BaVO3 (P1) by PBE+U → calculated gap between occupied and unoccupied bands at the sampled k-points (may overestimate the band gap, reported as 0 below 0.1 eV) 0.83 eV
AgFe2F7 (C2/c) by PBE+U → calculated gap between occupied and unoccupied bands at the sampled k-points (may overestimate the band gap, reported as 0 below 0.1 eV) 1.78 eV
Mo9Os4Co2 (Cmm2) by GGA-PBE → calculated gap between occupied and unoccupied bands at the sampled k-points (may overestimate the band gap, reported as 0 below 0.1 eV) 0.00 eV
K2TlFeF6 (Fm-3m) by PBE+U → calculated gap between occupied and unoccupied bands at the sampled k-points (may overestimate the band gap, reported as 0 below 0.1 eV) 2.82 eV
Mg7Gd13Co4 (R3m) by PBE+U → calculated gap between occupied and unoccupied bands at the sampled k-points (may overestimate the band gap, reported as 0 below 0.1 eV) 0.00 eV
GdPrIr2Al4 (Immm) by PBE+U (remark: 4f levels left out) → calculated gap between occupied and unoccupied bands at the sampled k-points (may overestimate the band gap, reported as 0 below 0.1 eV) 0.00 eV
LiBa2Fe3O6 (Fmmm) by r²SCAN → calculated gap between occupied and unoccupied bands at the sampled k-points (may overestimate the band gap, reported as 0 below 0.1 eV) 0.97 eV
AuCoSnF7 (Cmcm) by PBE+U → calculated gap between occupied and unoccupied bands at the sampled k-points (may overestimate the band gap, reported as 0 below 0.1 eV) 0.88 eV
LiPtVO4 (Imma) by r²SCAN → calculated gap between occupied and unoccupied bands at the sampled k-points (may overestimate the band gap, reported as 0 below 0.1 eV) 0.41 eV
Ni3MoF12 (I4/mmm) by PBE+U → calculated gap between occupied and unoccupied bands at the sampled k-points (may overestimate the band gap, reported as 0 below 0.1 eV) 0.00 eV
LaMn2Os2B4 (P4_2) by GGA-PBE → calculated gap between occupied and unoccupied bands at the sampled k-points (may overestimate the band gap, reported as 0 below 0.1 eV) 0.00 eV
BaFe9As2P3 (P6_3/mmc) by GGA-PBE → calculated gap between occupied and unoccupied bands at the sampled k-points (may overestimate the band gap, reported as 0 below 0.1 eV) 0.00 eV
Nb7Mn6B2C6 (P6/m) by GGA-PBE → calculated gap between occupied and unoccupied bands at the sampled k-points (may overestimate the band gap, reported as 0 below 0.1 eV) 0.00 eV
chrysoberyl-type BeCr2O4 by PBE+U → calculated gap between occupied and unoccupied bands at the sampled k-points (may overestimate the band gap, reported as 0 below 0.1 eV) 2.79 eV
LiFeSnO4 (Imma) by PBE+U → calculated gap between occupied and unoccupied bands at the sampled k-points (may overestimate the band gap, reported as 0 below 0.1 eV) 1.87 eV
Pd5Ni3Cu2C2 (F-43m) by GGA-PBE → calculated gap between occupied and unoccupied bands at the sampled k-points (may overestimate the band gap, reported as 0 below 0.1 eV) 0.00 eV
K3FeSi2O7 (P6_3/mmc) by r²SCAN → calculated gap between occupied and unoccupied bands at the sampled k-points (may overestimate the band gap, reported as 0 below 0.1 eV) 1.69 eV
Li2FeVF7 (Imm2) by PBE+U → calculated gap between occupied and unoccupied bands at the sampled k-points (may overestimate the band gap, reported as 0 below 0.1 eV) 2.13 eV
V2MoO6 (P2_1/c) by r²SCAN → calculated gap between occupied and unoccupied bands at the sampled k-points (may overestimate the band gap, reported as 0 below 0.1 eV) 0.00 eV
Dy7V4InGe12 (P4/m) by GGA-PBE (remark: 4f levels left out) → calculated gap between occupied and unoccupied bands at the sampled k-points (may overestimate the band gap, reported as 0 below 0.1 eV) 0.00 eV
Ca2Mn5Co12 (R-3m) by GGA-PBE → calculated gap between occupied and unoccupied bands at the sampled k-points (may overestimate the band gap, reported as 0 below 0.1 eV) 0.00 eV
Rb2FeGe2O6 (C2221) by r²SCAN → calculated gap between occupied and unoccupied bands at the sampled k-points (may overestimate the band gap, reported as 0 below 0.1 eV) 0.22 eV
Y2FeSi3 (P6_3/mmc) by GGA-PBE → calculated gap between occupied and unoccupied bands at the sampled k-points (may overestimate the band gap, reported as 0 below 0.1 eV) 0.00 eV
ScMnAl2O6 (Pc) by r²SCAN → calculated gap between occupied and unoccupied bands at the sampled k-points (may overestimate the band gap, reported as 0 below 0.1 eV) 0.22 eV